Simulation summary

Task: estimate the r2SCAN result for K₂TiF₄Cl₂ in C2/m (remark: doubtful).
Answer: electron band mass 9.15 m_0

Q: What does LDA give for Rb₂AgBiCl₆ in Fm3̄m?
A: The electron band mass is 0.35 m_0.

Q: What does r2SCAN give for SrIn2SnO6 in R-3?
A: The electron band mass is 0.34 m_0.

Q: What does PBEsol+D3 give for BaSr₂Sb₂ in P3̄m1?
A: The electron band mass is 0.39 m_0.

Task: estimate the PBEsol result for BaLaCuS₂Se in Cmcm.
Answer: electron band mass 0.78 m_0

Task: estimate the PBEsol result for K₄CdAsP in R3m.
Answer: electron band mass 0.24 m_0

Task: estimate the r2SCAN result for Ca₂Zn₃SSe₄ in R3m.
Answer: electron band mass 0.19 m_0

Q: What does HISS+SOC give for HgCd₂S₂Se in R3m?
A: The electron band mass is 0.12 m_0.